Calculated properties

Q: What does HSE06 with spin-orbit coupling where it matters, at 300 K give for BeAl2O4 [Pnma]?
A: The conduction-band DOS effective mass from HSE06 is 0.43 m0.

Q: What does r²SCAN+rVV10 give for monoclinic La3O3Se [#12]?
A: The mean atomic volume is 21.1 Å³/atom.

Task: estimate the r²SCAN+rVV10 result for orthorhombic SbAsS3 [#62].
Answer: E_form -0.20 eV atom⁻¹

Task: estimate the DFT-r2SCAN result for monoclinic In(TeO3)F(001) [#11].
Answer: surface energy γ 0.56 J m⁻²